Computed values

At the B2GP-PLYP-D3(BJ)//ωB97X-D3(BJ) level, the gas-phase ion-pair process e⁻ + HCOOH → HCO⁺ + OH⁻ + e⁻ (parent molecule: formic acid) (remark: not checked against measurements) shows a thermodynamic threshold energy at 0 K of 11.00 eV.
According to r2SCAN+rVV10, amorphous HfO2 with 6.7 OH per nm², after replacing 3.3 OH per nm² by F (1.20 nm² cell) (remark: a rebuilt layer, which a real surface needn't reach; one patch of a glass that a learned potential made) has a VBM of the upper half of the slab vs. vacuum of -6.86 eV and a LUMO level of the upper half of the slab relative to vacuum of -2.36 eV.
At the DFT (LDA) level, wurtzite AlN with Sc on 8.33% of the cation sites ((0001) film at -1% biaxial strain, one quasi-random Al44Sc4N48 cell, lowest unconstrained path found for polarization reversal in 48 formula units) (remark: not checked against measurements) shows a polarization reversal barrier of 88.0 meV per formula unit.
According to DFT-PBEsol, randomly placed H atoms on N sites in TaN (space group Fm-3m) (2.9 per 100 lattice sites, or 6% of the N sites) (remark: the perfect host distorts too) has a d_min(H–H) of 3.01 angstrom, a shortest H–N distance of 2.96 angstrom, a shortest H–Ta distance of 2.00 angstrom, a d_min(N–N) of 2.75 angstrom, a shortest N–Ta distance of 2.12 angstrom and a d_min(Ta–Ta) of 2.77 angstrom.
At the transition-state theory on r2SCAN+rVV10 with PBEsol's prefactor level, a single W adatom on one layer of pseudomorphic Ag on Pt(111) (remark: not checked against measurements; the program warned about an electronic state; the slab's magnetism may be an artefact; the added element's arrangement is assumed; only a scale, as the barrier is under 3 kT) shows a jump rate per path along the easiest diffusion direction at 25 °C of 6.1e+10 s⁻¹, a jump rate per path along the easiest diffusion direction at 100 °C of 1.1e+11 s⁻¹, a jump rate per path along the easiest diffusion direction at 250 °C of 2.2e+11 s⁻¹ and a jump rate per path along the easiest diffusion direction at 400 °C of 3.3e+11 s⁻¹.
At the HSE06 (relaxed in HSE06) level, two H trapped at one O vacancy in amorphous In–Zn–O with an In:Zn cation ratio of 1:5 (remark: a learned potential made the glass; not checked against measurements) shows a standard deviation over vacancy sites of the energy change per H on trapping H from H2 gas, charge 0 for the empty and 0 for the filled vacancy, Fermi level at the conduction band minimum (CBM) of 0.13 eV and a standard deviation over vacancy sites of the energy change per H on trapping H from H2 gas, charge +2 for the empty and 0 for the filled vacancy, Fermi level at the conduction band minimum (CBM) of 0.20 eV.
According to HSE06 ΔSCF on r2SCAN+rVV10 geometries, an N atom (bonded to 2 C and Sn; accepting an H bond from O) of intact adsorbed Sn(NMe2)4 on amorphous InGaZnO4 surface at a coverage of 6.9 OH per nm² (coverage 0.86 × 10¹⁴ cm⁻²) (remark: not checked against measurements; one small patch, and a learned potential made the glass; the surface is metastable, as it has a lower form; at best metastable, as a reacted form is lower) has a nitrogen 1s binding energy minus that of nitrogen bonded to 2 carbon atoms and one tin atom in gaseous Sn(NMe2)4 of 0.18 eV.
According to r2SCAN+rVV10, a free-standing (001) slab of polar orthorhombic (Pca21) ZrO2 with 6 cation layers (unpassivated film, in-plane lattice biaxially strained by -1.5%, c is the polar axis, surface names follow its pre-relaxation polarization) (remark: not checked against measurements; the film left that phase as it relaxed, and what it became depends on the search) has a cation interlayer distance d_1,2, counted from the positive polar face of 2.651 angstrom, a cation interlayer distance d_2,3, counted from the positive polar face of 2.630 angstrom, a cation interlayer distance d_3,4, counted from the positive polar face of 2.622 angstrom, a cation interlayer distance d_4,5, counted from the positive polar face of 2.630 angstrom and a cation interlayer distance d_5,6, counted from the positive polar face of 2.650 angstrom.
At the ωB97M(2)//PBE0-D3(BJ) level, the gas-phase reaction BiH3 → BiH + H2 (remark: not checked against measurements; the products need a change of spin) shows a Δ‡H at 298 K (one step) of 105.9 kJ/mol.
According to transition-state theory with Eckart tunneling on ωB97M-V//ωB97X-D3(BJ), the gas-phase protolysis MoOCl4 + CH3CH(CH3)OH → MoO(CH3CH(CH3)O)Cl3 + HCl (remark: this method missed its lab check on rates) has a common logarithm of the limiting high-pressure reaction probability per collision at 100 °C of -5.5, a common logarithm of the limiting high-pressure reaction probability per collision at 200 °C of -5.7, a common logarithm of the limiting high-pressure reaction probability per collision at 300 °C of -5.7 and a common logarithm of the limiting high-pressure reaction probability per collision at 400 °C of -5.8.
At the ωB97M-V//ωB97X-D3(BJ) level, the gas-phase ion-pair formation e⁻ + TMCTS → C4H15O4Si4⁺ (SMILES C[Si]1O[SiH](C)O[SiH](C)O[SiH](C)O1) + H⁻ + e⁻ (parent molecule: 2,4,6,8-tetramethylcyclotetrasiloxane) (remark: not checked against measurements) shows a thermodynamic threshold energy at 0 K of 8.96 eV.
According to transition-state theory on rev-vdW-DF2//r2SCAN+rVV10, H2O adsorbed on a full inhibitor layer of benzotriazole (bound by benzotriazole + OH* → C6H4N3* + H2O; 2.1 per nm²) on a-SiO2 with a surface OH coverage of 4.1 per nm² (1.45 nm² surface unit cell) (remark: r2SCAN+rVV10 missed its lab check on layers' densities and losses; one patch of a glass that a learned potential made; the slab has a lower form) has an Arrhenius Ea for molecular desorption at 250 °C of 0.54 eV, a log10 of the molecular desorption rate constant in s⁻¹ at 150 °C of 10.2, a log10 of the molecular desorption rate constant in s⁻¹ at 250 °C of 11.5, a log10 of the molecular desorption rate constant in s⁻¹ at 350 °C of 12.3 and a log10 of the molecular desorption rate constant in s⁻¹ at 450 °C of 12.9.
At the transition-state theory on rev-vdW-DF2//r2SCAN+rVV10 level, tetrakis(dimethylamido)hafnium adsorbed on a full inhibitor layer of aniline (bound by aniline → C6H6N* + ½ H2; 4.5 per nm²) on bare TiN(100) (1.78 nm² cell, gas at 10 Pa) (remark: not checked against measurements; its electronic state is in doubt; with estimated vibrations) shows a log10(equilibrium coverage) of the molecularly adsorbed species at 250 °C, as a fraction of sites and with reactions neglected of -10.5.
At the DFT-r2SCAN level, an H on metal at an O vacancy holding one H (charge -1; with two electrons trapped on metals) in non-crystalline In–Ga–Zn oxide with [In]:[Ga]:[Zn] = 2:3:1 (remark: such values missed their lab check, which had only other elements; a learned potential made the glass; most sites may ionize in a larger cell; some sites include a lasting rearrangement of the glass; most sites are probably less stable than at charge +1) shows a mean magnitude of the ²H quadrupolar coupling constant C_Q over 6 sites of 0.088 MHz, a ²H nuclear quadrupole coupling constant C_Q (absolute value, minimum over 6 sites) of 0.070 MHz, an upper end of the range of ²H C_Q magnitudes at 6 sites of 0.110 MHz and a 1σ dispersion in the magnitude of C_Q (e²qQ/h) for ²H over 6 sites of 0.015 MHz.
According to transition-state theory on HSE06-D3(BJ)//r2SCAN+rVV10 with a ωB97M-V cluster correction, the etch step (*Si)2(*SiI)SiI + HI(g) → (*Si)2SiI2 + *SiHI (HI breaking the Si-Si dimer bond) on Si(100)-(2×1) slab fully I-capped at the dimers, one I per dimer atom (surface unit cell of 1.18 nm²) (remark: r2SCAN+rVV10 missed its lab check on barriers; a lower path may exist; includes the strain of a crowded layer) has a log10 of the rate in s⁻¹ at which a free site reacts over the barrier with the gas at 1 Torr, 25 °C of -39.5, a log10 of the rate in s⁻¹ at which a free site reacts over the barrier with the gas at 1 Torr, 250 °C of -21.8, a log10 of the rate in s⁻¹ at which a free site reacts over the barrier with the gas at 1 Torr, 600 °C of -12.3, a log10 of the rate coefficient in s⁻¹ for crossing the activation barrier from the adsorbed state, 25 °C of -33.4 and a log10 of the rate coefficient in s⁻¹ for crossing the activation barrier from the adsorbed state, 250 °C of -14.3.
According to rev-vdW-DF2, IrCl(CO)3_ads on iridium (111) has a shortest bond from adsorbate Ir to surface Ir of 2.56 angstrom, a nearest surface Ir distance from adsorbate C of 1.87 angstrom, a nearest surface Ir distance from adsorbate Cl of 2.47 angstrom, a longest Ir–C bond in the adsorbed species of 2.43 angstrom, a longest C–O bond in the adsorbed species of 1.18 angstrom and a length of the Ir–Cl bond in the adsorbed state of 2.45 angstrom.
According to DFT-r2SCAN, interstitial O at the asymmetric 52.2° grain boundary (3 -4 0)/(2 -11 10) (Σ75) in CsCl-type RuAl (site ranked 66 of 127 from the most stable by a learned potential, 0.75 solute atoms per nm²) (remark: not checked against measurements) has a ΔE_seg relative to the lowest-energy bulk site in RuAl (negative values favor segregation) of 0.20 eV.
According to r2SCAN+rVV10, one Pd atom on free-standing pristine graphene, at 6% biaxial tension (remark: not checked against measurements) has a barrier to cross the sheet from its landing position of 5.53 eV.
At the r2SCAN ΔSCF level, non-crystalline In–Ga–Zn oxide with [In]:[Ga]:[Zn] = 1:3:6 (defect-free, melt-quenched sample 1) (remark: such values missed their lab check; a learned potential made the glass) shows a mean O 1s − In 3d core-level binding energy difference minus that of crystalline In2O3 of 0.07 eV, an average O 1s − Ga 2p core-level binding energy difference minus that of crystalline β-Ga2O3 of -0.23 eV and a mean O 1s − Zn 2p core-level binding energy difference minus that of crystalline ZnO of -0.22 eV.
According to HISS, a near-interfacial As-centered dangling bond in Al2O3-on-In0.5Ga0.5As(110) (back-bond atoms: 2 Ga, 1 In) (0.6 Å into the In0.5Ga0.5As from interface 1, the upper (110) face of In0.5Ga0.5As against Al2O3, Fermi level at the VBM of In0.5Ga0.5As, against H2 molecules) (remark: one site in one model; the defect moves or rebonds away from this site; not checked against measurements) has an E_form(q = -1) with respect to the H-passivated site of 0.08 eV.
At the r2SCAN molecular dynamics level, the recoil ejection of Cl from the surface of (100)-oriented Si0.5Ge0.5 (2×1 surface reconstruction, termination of 1 Cl/dimer atom) (kick 25° from the outward normal at a random open azimuth to the Cl atom, which has 1 Cl-Ge bond to the surface and is outermost, 1.22 nm² cell at 0 K, one trajectory after a recoil of 4.577 eV) shows a surface-normal KE of Cl (t = 12.35 fs) of 2.90 eV, a surface-normal KE of Cl (t = 27.36 fs) of 1.71 eV, a surface-normal KE of Cl (t = 45.75 fs) of 0.90 eV, a surface-normal KE of Cl (t = 72.04 fs) of 0.51 eV, a surface-normal KE of Cl (t = 102.73 fs) of 0.38 eV and a surface-normal KE of Cl (t = 142.47 fs) of 0.32 eV.
At the binary-encounter-Bethe (BEB) theory on Hartree-Fock orbitals with an ωB97M-V threshold level, gaseous AlO2 (name: aluminium dioxide) (remark: not checked against measurements) shows a peak value of the total electron ionisation cross-section Q_ion of 5.51 Å² and an incident electron energy at maximum ionization cross section of 84 eV.
According to PBE0-D3(BJ), gaseous [InH2Me]2 has a dipole moment μ of 0.01 D, a HOMO energy level of -7.67 eV, a calculated HOMO–LUMO gap of 6.78 eV, a ZPE of 255.0 kJ/mol, a standard entropy S° at 298 K of 411 J/(mol K) and a wavenumber of the strongest IR-active mode in the harmonic approximation of 1185 1/cm.
According to r2SCAN+rVV10, lanthanum-doped ZrO2, monoclinic P21/c polymorph, 6.25% cation-site substitution, 1.56% of O sites vacant as compensation (-3% biaxial strain relative to the polar phase's (111) plane, lowest-energy orientation for this phase, one Zr30La2O63 SQS cell) (remark: not checked against measurements) has an average clamped static dielectric constant of 21.1, a strain-clamped static permittivity along the film normal, long axis at ~55° and twofold axis at ~55° to the normal, normal within its acute angle of 22.8, a one third of the trace of the optical dielectric tensor of 4.92, a smallest principal component of the clamped static dielectric tensor of 16.7, an ε2^S (static, ε1^S ≤ ε2^S ≤ ε3^S, principal values) of 21.9 and a largest eigenvalue of the static dielectric tensor at fixed strain of 24.7.